Computed values

Formula, System, Method, Remark, Result
interstitial O near the a-Al2O3/a-InGaZnO4 interface, "2.3 Å into the amorphous Al2O3 from interface 1, bonded to 1 Al + 1 In + 1 O at charge +1, bonded to 2 Al + 1 In at charge -2", TASK, one site in one model; includes a wider rearrangement of the stack; the defect moves or rebonds away from this site; not converged with the cell's size; its depth differs with its charge; the same calculation in HSE06 missed its lab check, effective correlation energy U (charge -1) 0.11 eV
amorphous InGaZnO4 (6.9 OH/nm²), "etch step *Zn + *OH + HF(g) + NH3(g) → *Zn-F + H2O(g) + NH3(g) (HF turning OH into H2O, with NH3 as the proton's relay, with its F going to Zn), 1.16 nm² cell", ωB97M-V//r2SCAN+rVV10, "not checked against measurements; a higher saddle may lie on the way; one patch of a glass that a learned potential made; the product is barely a minimum; the saddle covers only a later part of the step; the saddle covers only part of the step; the surface is metastable, as it has a lower form", reverse barrier (from the adsorbed products) 0.03 eV